Calculated properties

| Formula | Case | Theory | Remark | Result |
|---|---|---|---|---|
| Ir(CH₂CHCH₂)(CH₂CCH₂) adsorbed on Si-terminated IrSi(011) (axes b < a < c) | - | RPBE//rev-vdW-DF2 | the same calculation in rev-vdW-DF2 missed its lab check | E_form (ref. Ir(s), CH₄(g), H₂(g)) 6.78 eV |
| Ti-doped orthorhombic Pbcn Hf₀.₅Zr₀.₅O₂ with 6.25% of cation sites doped | film constrained in plane to the (001) net of the polar phase, biaxially strained by -3%, own lowest-energy orientation, alloy modeled by one Hf₁₅Zr₁₅Ti₂O₆₄ SQS | r2SCAN | not checked against measurements | relative energy (polar Pca2_1 film = 0) -44.0 meV per formula unit |
| an isolated pair of neutral C and Si atoms | lowest electronic state found, spin-unrestricted | scalar-relativistic r²SCAN | - | expectation value of the total spin-squared operator S² at r = 0.7 Å 0.00; expectation value of the total spin-squared operator S² at r = 0.8 Å 0.00; expectation value of the total spin-squared operator S² at r = 0.9 Å 0.00; expectation value of the total spin-squared operator S² at r = 1 Å 0.00; expectation value of the total spin-squared operator S² at r = 1.1 Å 0.00; expectation value of the total spin-squared operator S² at r = 1.2 Å 0.26 |
| amorphous InGaZnO₄ bearing 6.9 OH groups per square nanometer | C atom (in C2H6Al; bonded to 3 H and Al; one of 2 alike) of reacted AlMe3 (split into C2H6Al (on O) and CH3 (on Ga)), surface coverage 0.86 nm⁻² | r²SCAN on r²SCAN+rVV10 geometries | one small patch, and a learned potential made the glass; the surface is metastable, as it has a lower form; other products may be lower | Bader effective charge of carbon in the ground state -0.64 e; Bader charge of C with the core hole (hole charge included) -1.35 e; increase in the adsorbate's Bader electron population with the core hole (an overestimate of the charge transfer) 0.13; max–min spread in initial-state C 1s chemical shifts among like atoms 0.23 eV |